Simulation summary

formula & space group & theory & shear modulus [GPa] & Young's modulus [GPa] \\
\hline
ordered W$_{0.5}$Mo$_{0.5}$O$_2$ & P$\bar{6}$m2 & r2SCAN+U & 51 & 129 \\